- orthorhombic Mg5AgIn2 (space group #44): r²SCAN average QTAIM atomic volume of Mg 9.1 Å^3, average QTAIM atomic volume of Ag 40.5 Å^3, average QTAIM atomic volume of In 42.4 Å^3
- CaScPt2Ga2 (space group P-3m1): r²SCAN average QTAIM atomic volume of Ca 14.1 Å^3, average QTAIM atomic volume of Sc 10.4 Å^3, average QTAIM atomic volume of Pt 28.4 Å^3, average QTAIM atomic volume of Ga 17.4 Å^3
- tetragonal Mg2PtCu (space group #119): r²SCAN average QTAIM atomic volume of Mg 5.6 Å^3, average QTAIM atomic volume of Pt 30.7 Å^3, average QTAIM atomic volume of Cu 19.2 Å^3
- MnPt2Sn4 (space group R-3m): r²SCAN average QTAIM atomic volume of Mn 14.1 Å^3, average QTAIM atomic volume of Pt 24.3 Å^3, average QTAIM atomic volume of Sn 22.2 Å^3
- orthorhombic Zr3Ti2Zn3 (space group #71): r²SCAN average QTAIM atomic volume of Zr 18.0 Å^3, average QTAIM atomic volume of Ti 15.4 Å^3, average QTAIM atomic volume of Zn 20.4 Å^3
- monoclinic Cu3Co9O16 (space group #8): r²SCAN+U average QTAIM atomic volume of Cu 9.6 Å^3, average QTAIM atomic volume of Co 7.9 Å^3, average QTAIM atomic volume of O 10.3 Å^3
- triclinic C14H32I4P2Se2 (space group #2): r²SCAN+rVV10 average QTAIM atomic volume of C 9.7 Å^3, average QTAIM atomic volume of H 6.6 Å^3, average QTAIM atomic volume of P 9.0 Å^3, average QTAIM atomic volume of Se 33.8 Å^3, average QTAIM atomic volume of I 46.9 Å^3
- CaRu2B6 (space group Immm): r²SCAN average QTAIM atomic volume of Ca 11.8 Å^3, average QTAIM atomic volume of Ru 13.7 Å^3, average QTAIM atomic volume of B 8.3 Å^3
- η-Mo6Fe6C: r²SCAN average QTAIM atomic volume of Mo 14.9 Å^3, average QTAIM atomic volume of Fe 11.4 Å^3, average QTAIM atomic volume of C 9.6 Å^3
- orthorhombic ThCu3Al2 (space group #65): r²SCAN average QTAIM atomic volume of Th 22.6 Å^3, average QTAIM atomic volume of Cu 16.8 Å^3, average QTAIM atomic volume of Al 12.7 Å^3
- monoclinic La3Y13O24 (space group #5): r²SCAN average QTAIM atomic volume of La 19.3 Å^3, average QTAIM atomic volume of Y 13.1 Å^3, average QTAIM atomic volume of O 16.4 Å^3
- C8H14INO2Si (space group P21): r²SCAN+rVV10 average QTAIM atomic volume of N 10.5 Å^3, average QTAIM atomic volume of H 6.5 Å^3, average QTAIM atomic volume of Si 4.7 Å^3, average QTAIM atomic volume of C 9.7 Å^3, average QTAIM atomic volume of O 17.3 Å^3, average QTAIM atomic volume of I 54.4 Å^3
- rhombohedral LaRh2IrAl4 (space group #166): r²SCAN average QTAIM atomic volume of La 25.0 Å^3, average QTAIM atomic volume of Rh 27.0 Å^3, average QTAIM atomic volume of Ir 25.0 Å^3, average QTAIM atomic volume of Al 9.0 Å^3
- LaIn (space group Cmcm): r²SCAN average QTAIM atomic volume of La 28.2 Å^3, average QTAIM atomic volume of In 38.5 Å^3
- Pt3In2Ga2 (space group C2/m): r²SCAN average QTAIM atomic volume of Pt 21.5 Å^3, average QTAIM atomic volume of In 17.8 Å^3, average QTAIM atomic volume of Ga 12.8 Å^3
- CaTi2Ir2 (space group I4/mmm): r²SCAN average QTAIM atomic volume of Ca 13.6 Å^3, average QTAIM atomic volume of Ti 11.0 Å^3, average QTAIM atomic volume of Ir 30.7 Å^3